## MoO2I* → MoOI* + O* on Mo(110)
optB88-vdW//rev-vdW-DF2 results
remark: this method puts whole depositions too far uphill; a bond is so stretched that an adsorbate may be little more than its pieces
reaction energy at infinite separation of the adsorbed species: -0.42 eV

## conversion of the ring species cyclo[CCH(O)CHCHCHCH]* to cyclo[CCCH(O)CHCHCH]* with release of H* onto Rh(211)
rev-vdW-DF2 results
remark: not checked against measurements
reaction energy at infinite separation of the adsorbed species: -0.11 eV

## NCCN* → CCN* + N* on Ir(111)
r²SCAN+rVV10//rev-vdW-DF2 results
remark: not checked against measurements
reaction energy at infinite separation of the adsorbed species: -1.22 eV

## β-Si3N4(0001) slab carrying 6.0 OH and 6.0 NH surface groups per nm², reaction O-[C3H9Si]* + Hf(NMe2)4 → O-Hf(NMe2)3* + [C3H9Si]NMe2 (Hf(NMe2)4 = tetrakis(dimethylamido)hafnium) at a full inhibitor layer of (dimethylamino)trimethylsilane (bound by SiMe3(NMe2) + H* → SiC3H9* + C2H7N; 2.0 per nm²), less one molecule per cell,, 1.50 nm² cell
HSE06-D3(BJ)//r²SCAN+rVV10 results
remark: not checked against measurements; the slab has a lower form
ΔEr for forming the adsorbed products from the non-interacting reactants: -1.24 eV

## amorphous Si:H at 10 at.% H concentration (cell composition H12Si108), reaction Si-Si + H2 → Si-H + H-Si of one molecule with one Si-Si bond, at one 2.43 Å bond picked for a low product, with the attacked Si bonded to 4 Si, and the leaving Si to 4 Si at angles of 62°, 91° and 119° to the bond
PBE0-D3(BJ) on r²SCAN+rVV10 geometries results
remark: the same calculation in r2SCAN+rVV10 missed its lab check on reaction energies; a learned potential made the glass; some cells of the glass have a lower form
reaction energy ΔE referenced to the isolated molecule and the bare glass, negative if favorable: -1.42 eV

## CH3NH2* → CH3* + NH2* on Si-terminated Mo3Si(110)
RPBE//rev-vdW-DF2 results
remark: not checked against measurements
reaction energy at infinite separation of the adsorbed species: -0.45 eV

## dissociative splitting of P2(ads) to 2 P(ads) over Al-terminated Al3Ta (110)
r²SCAN+rVV10//rev-vdW-DF2 results
remark: not checked against measurements
reaction energy at infinite separation of the adsorbed species: 0.40 eV

## reaction Ru(CH3)F4* + H* → RuF4* + CH4* on the Ru(0001) surface
rev-vdW-DF2 results
remark: this method puts whole depositions too far uphill
reaction energy at infinite separation of the adsorbed species: 0.10 eV

## H-covered Si(001)-2×1, with one As atom in the nearest like top site that isn't bonded to the site, reaction H* + H* → H2(g) (recombinative desorption) at neighbouring atoms of two dimers in one row (Si-H and Si-H), no H on As, 2.36 nm² cell
RPBE//r²SCAN+rVV10 results
remark: not checked against measurements
E_rxn to fully separated products: 2.09 eV
pre-desorption reaction energy (to adsorbed products): 2.11 eV
desorption energy E_des (gaseous product): -0.02 eV

## formation of MoO2(NH2)Cl* and Cl* from MoO2(NH2)Cl2* on the Mo/N-terminated β-Mo2N(001) slab
RPBE//rev-vdW-DF2 results
remark: this method puts whole depositions too far uphill
reaction energy at infinite separation of the adsorbed species: -0.93 eV

## NiAl(110) with 4.3 F per square nanometre adsorbed on its terrace, etch step *AlF2 + *F → AlF3(g) (the Al is an adatom, and takes F from the terrace), 0.92 nm² cell
RPBE//r²SCAN+rVV10 results
remark: not checked against measurements
ΔE to the separated products: 0.12 eV
energy change of the surface reaction up to the adsorbed products, without desorption: -0.77 eV
desorption energy of the product molecule: 0.89 eV
ΔEr to the lowest-energy adsorbed product found: -1.10 eV
E_des (from the most stable adsorbed form found): 1.22 eV

## the reaction Sc(CH3CH(CH2)CH3)Cp2* → ScCp2* + CH3CH(CH2)CH3* on Al/Sc-terminated Al3Sc(111)
r²SCAN+rVV10//rev-vdW-DF2 results
remark: this method puts whole depositions too far uphill; a pose with a barely broken bond is lower
reaction energy at infinite separation of the adsorbed species: -0.67 eV